MnN [I4/mmm], +2% biaxial strain in the (001) plane by TM => density of states within about 0.4 eV of the Fermi energy 0.376 states/eV per atom, maximum site-projected spin moment 3.314 Bohr magnetons, ΔE vs. the undeformed cell 7.870 meV per atom, average in-plane stress (σxx + σyy)/2 (tensile > 0) 7.247 GPa; vs experiment: unstrained MnN (θ, tetragonally distorted rocksalt, I4/mmm): ordered moment = 3.3 μB (for Mn, 298 K, neutron powder diffraction)
Ba₅SrLa₂In₈ intermetallic [#139], +1% biaxial strain in the (100) plane by HSE03 => density of states within about 0.4 eV of the Fermi energy 0.596 states/eV per atom, ΔE vs. the undeformed cell 1.629 meV per atom, average in-plane stress (σxx + σyy)/2 (tensile > 0) 0.694 GPa
Ga4 Ge1 Se3 [#13] by PBEsol => density of states within about 0.4 eV of the Fermi energy 0.274 states/eV per atom
Ge4 Sc8 Se3 Te1 [#166], on the lattice of Sc8Si4TeSe3 by PBEsol => density of states within about 0.4 eV of the Fermi energy 0.279 states/eV per atom, νH 0.274, longitudinal wave speed cL in a polycrystal 5.287 km/s, S-wave velocity of the polycrystalline material 2.950 km/s, Debye temperature derived from elastic moduli 357.8 K
W2Cu5Pt7Au2 [I-42m] by PBEsol => density of states within about 0.4 eV of the Fermi energy 0.641 states/eV per atom
Ti3V3MoCo [R3] by r2SCAN => density of states within about 0.4 eV of the Fermi energy 1.085 states/eV per atom, energy difference ΔE with respect to the R-3 ordered configuration 18.58 meV per atom
CuRh₅Al₉ intermetallic [#146], at 9 GPa by PBEsol => density of states within about 0.4 eV of the Fermi energy 0.414 states/eV per atom
Hf3ZrS5Te3 [P3m1], +0.8% biaxial strain in the (0001) plane by rev-vdW-DF2 => density of states within about 0.4 eV of the Fermi energy 0.283 states/eV per atom, ΔE vs. the undeformed cell 1.017 meV per atom, average in-plane stress (σxx + σyy)/2 (tensile > 0) 0.985 GPa
TiRuSi (titanium ruthenium silicide) [#62], -4.5% biaxial strain in the (001) plane, other dimensions held by PBEsol => density of states within about 0.4 eV of the Fermi energy 0.550 states/eV per atom, ΔE vs. the undeformed cell 85.21 meV per atom, average in-plane stress (σxx + σyy)/2 (tensile > 0) -23.97 GPa
TiW2Mo4Al [R-3m], R-3m order with 100% unlike pairs by rMS-RPBEl => density of states within about 0.4 eV of the Fermi energy 0.791 states/eV per atom
cobalt(II) oxide [#216], spins up-up-down-down by WC => density of states within about 0.4 eV of the Fermi energy 0.833 states/eV per atom, maximum site-projected spin moment 1.891 Bohr magnetons, ΔE with respect to the parallel-spin start -51.53 meV per Co atom; vs experiment: CoO (NaCl type): ordered moment = 3.8 μB (for Co, low temperature, type 2 structure, moment 11.5 deg from [001], neutron diffraction)
Hf3TiRh4Si4 [Pm] by HSE12 => density of states within about 0.4 eV of the Fermi energy 0.455 states/eV per atom
ZnPbO₃ (zinc lead oxide) [#155], R32 order with 71% unlike pairs by PBEsol => density of states within about 0.4 eV of the Fermi energy 0.417 states/eV per atom, energy difference ΔE with respect to the R3c ordered configuration 29.50 meV per atom
Pt₄CoNi intermetallic [#129], +3% shear strain between [110] and [001] by r2SCAN => density of states within about 0.4 eV of the Fermi energy 0.851 states/eV per atom, spin polarisation of the electronic states near the Fermi level -47.49 %, maximum site-projected spin moment 2.195 Bohr magnetons
Hf₄CoNi₃Si₄ (hafnium cobalt nickel silicide) [#25], on the lattice of V4CoNi3Si4 by r2SCAN => density of states within about 0.4 eV of the Fermi energy 0.413 states/eV per atom
In6 N2 P3 Sb1 [#6] by SCAN => density of states within about 0.4 eV of the Fermi energy 0.091 states/eV per atom
Mn₂PtAl₃ intermetallic [#47], spins 90° spiral by r2SCAN (remark: doubtful: it relaxed to a cell whose proportions differ from the given one's by over 8%) => density of states within about 0.4 eV of the Fermi energy 0.479 states/eV per atom, maximum site-projected spin moment 3.049 Bohr magnetons
WCu2Al8 [C2/m] by optPBE-vdW => density of states within about 0.4 eV of the Fermi energy 0.327 states/eV per atom
ZrNbGaC (zirconium niobium gallium carbide) [#187], P-6m2 order with 0% unlike pairs by r2SCAN => density of states within about 0.4 eV of the Fermi energy 0.378 states/eV per atom, energy relative to the P-6m2 ordering with 33% unlike pairs 21.62 meV per atom
Co4RhNiAl6 [Imm2], -0.5% uniaxial strain along [001] by HSE06 => density of states within about 0.4 eV of the Fermi energy 0.269 states/eV per atom, spin polarisation of the electronic states near the Fermi level 10.19 %, maximum site-projected spin moment 1.236 Bohr magnetons
Cu1 Ge1 P2 [#43] by PBEsol => density of states within about 0.4 eV of the Fermi energy 0.439 states/eV per atom
As1 Mo1 P1 [#29], +1% biaxial strain in the (001) plane by HSE06 => density of states within about 0.4 eV of the Fermi energy 0.141 states/eV per atom, ΔE vs. the undeformed cell 3.607 meV per atom, average in-plane stress (σxx + σyy)/2 (tensile > 0) 3.613 GPa
Fe2 S6 Te1 [#136] by PBEsol => density of states within about 0.4 eV of the Fermi energy 0.669 states/eV per atom, spin polarisation of the electronic states near the Fermi level -15.01 %, maximum site-projected spin moment 1.279 Bohr magnetons
Cu₂VGaO₄ (copper vanadium gallium oxide) [#187], on the lattice of Cu2AlGaO4 by PBEsol => density of states within about 0.4 eV of the Fermi energy 0.305 states/eV per atom, spin polarisation of the electronic states near the Fermi level 70.18 %, maximum site-projected spin moment 1.495 Bohr magnetons
Ca₂NiO₄ (calcium nickel oxide) [#139], spins alternating (110) planes by PBEsol => density of states within about 0.4 eV of the Fermi energy 0.992 states/eV per atom, maximum site-projected spin moment 0.000 Bohr magnetons, ΔE relative to the ferromagnetic (FM) start 24.15 meV per Ni atom
Br2 O1 [#141], at 0.5 GPa by PBEsol+D3 => density of states within about 0.4 eV of the Fermi energy 0.457 states/eV per atom
CaAuGa intermetallic [#62] by optPBE-vdW => density of states within about 0.4 eV of the Fermi energy 0.503 states/eV per atom
Ba₃SrFe₂Se₉ (barium strontium iron selenide) [#156] by SOGGA (remark: not the ground state) => density of states within about 0.4 eV of the Fermi energy 0.771 states/eV per atom, maximum site-projected spin moment 2.946 Bohr magnetons
Al1 As1 B6 Sb6 [#160], at 2 GPa by PBEsol => density of states within about 0.4 eV of the Fermi energy 0.131 states/eV per atom
V₂Au₃Zn intermetallic [#123] by PBEsol => density of states within about 0.4 eV of the Fermi energy 0.906 states/eV per atom, maximum site-projected spin moment 1.172 Bohr magnetons
O9 Pb3 Ru1 Ti1 Zr1 [#38], +2.4% biaxial strain in the (100) plane by TASK => density of states within about 0.4 eV of the Fermi energy 0.111 states/eV per atom, spin polarisation of the electronic states near the Fermi level -92.52 %, maximum site-projected spin moment 1.481 Bohr magnetons
HfRuGe [Pnma], -1% biaxial strain in the (100) plane by r2SCAN+SOC => density of states within about 0.4 eV of the Fermi energy 0.368 states/eV per atom